Within r2SCAN, AlCu2Sc6 (space group Immm, #71) is found to have a saturation magnetic polarisation Js of 0.029 T and a spin polarisation P(EF) of -5 %.
Sr2MnRh2 (space group Immm) was studied in r2SCAN, where its slope of ln(magnetic moment) vs. ln(volume) equals 0.25 and its bulk modulus under hydrostatic loading equals 62.0 GPa.
CeCl6InMn (space group P-31c, #163) was studied in r2SCAN+U+rVV10, where its mean atomic volume equals 30.3 Å³/atom.
Ta2Nb5Pt (space group I4/mmm) was studied in r2SCAN, where its mean atomic volume equals 17.5 Å³/atom.
AgCaF3 (space group Cmmm, #65) was studied in r2SCAN, where its heat of formation equals -2.89 eV per atom.
MoNi3Pt3 (space group P63/m, #176) was studied in r2SCAN, where its mean Bader basin volume V_Bader of Mo equals 12.8 Å3, its mean Bader basin volume V_Bader of Ni equals 10.6 Å3 and its mean Bader basin volume V_Bader of Pt equals 16.1 Å3.
Within r2SCAN shifted to the HSE06 gap, ordered YGa1.5Al1.5B4O12 (space group P1, #1) is found to have a n (λ = 589 nm, E at 31° to c) of 1.71, a refractive index n at 25° from [010] (λ = 589 nm) of 1.78 and a refractive index at 589 nm in a direction 43° from the a axis of 1.78.
Within r2SCAN, NdPt (space group Pnma) is found to have a reflectivity (450 nm) of 50 %, a reflectivity (550 nm) of 45 %, a reflectivity (633 nm) of 42 % and a reflectivity (650 nm) of 42 %.